Task: estimate the r2SCAN+rVV10 result for Ge(110), with one H on each top Ge atom, after adsorbing 2.9 HCl per nm² (1.36 nm² cell) (remark: a rebuilt layer, which a real surface needn't reach; from a provisional projection).
Answer: average ICOHP of the H-Ge bonds for added H coordinated to 1 Ge -6.13 eV and ⟨ICOBI⟩(H–Ge), added H, CN_Ge = 1 0.92